1. tetragonal TiV5W3Ag (space group P4/nmm, tetragonal), (001) surface plane: PET-MAD, on structures that it relaxed and DFT didn't (remark: on (001), next to Ag and Ti) H2O dissociation final-state energy E_FS (adjacent fragments, ML potential energies and geometries) -0.26 eV
2. tetragonal Mn5Al8 (space group I4/m, tetragonal), (231) surface plane: PET-MAD, on structures that it relaxed and DFT didn't (remark: on (231), O next to Al, H to Mn) H2O dissociation final-state energy E_FS (adjacent fragments, ML potential energies and geometries) -0.93 eV
3. monoclinic Ti7SnO16 (space group P2_1/m, monoclinic), (021) surface plane: PET-MAD, on structures that it relaxed and DFT didn't (remark: on (021), O next to Sn, H to O) H2O dissociation final-state energy E_FS (adjacent fragments, ML potential energies and geometries) -0.82 eV
4. tetragonal Rh5AgSn2 (space group I4_1/amd, tetragonal), (102) surface plane: PET-MAD, on structures that it relaxed and DFT didn't (remark: on (102), O next to Rh and Sn, H to Rh) H2O dissociation final-state energy E_FS (adjacent fragments, ML potential energies and geometries) -0.39 eV
5. Hf2AlN MAX phase (space group P6_3/mmc, hexagonal), (0001) surface plane: PET-MAD, on structures that it relaxed and DFT didn't (remark: on the Al side of (0001), next to Al) H2O dissociation final-state energy E_FS (adjacent fragments, ML potential energies and geometries) -1.42 eV
6. trirutile MgTa2O6, (100) surface plane: PET-MAD, on structures that it relaxed and DFT didn't (remark: on (100), O next to Ta, H to O) H2O dissociation final-state energy E_FS (adjacent fragments, ML potential energies and geometries) -1.59 eV
7. trigonal Ti3Nb2N6 (space group P-3m1, trigonal), (0001) surface plane: PET-MAD, on structures that it relaxed and DFT didn't (remark: on (0001), O next to Nb, H to N) H2O dissociation final-state energy E_FS (adjacent fragments, ML potential energies and geometries) -1.98 eV